Calculated properties

According to r²SCAN+rVV10, the (100) surface of Sn2GeF8 in C2/m (ending in Sn over 3 F, from the bulk band edges) has a valence band maximum below the vacuum level of 6.74 eV.